Simulation summary

RPBE//r2SCAN+rVV10 run on fluorinated m-HfO₂(1̄11) with 18.3 F/nm², reaction Hf(NH2)3* + F* → Hf vacancy + HfF(NH2)3(g) at a top Hf atom (originally bonded to 6 F; already out on the surface, 6.3 Å from its lattice site), rebuilt surface structure, A_cell = 1.31 nm² (remark: not checked against measurements; the surface has many rebuilt forms, and lower ones may exist; the surface is metastable, as it has a lower form) finished: energy required for desorption of the etch product = 0.76 eV